Calculated properties

Calculations on AlZnNi2 (Fm-3m) (gap: HSE06, wavelength: 292, period: 80, width: 24, height: 120) with Meep, on r²SCAN yield a WGP ER (λ = 292 nm) of 33.6 dB and a transmission of the wire grid at 292 nm of 64 %.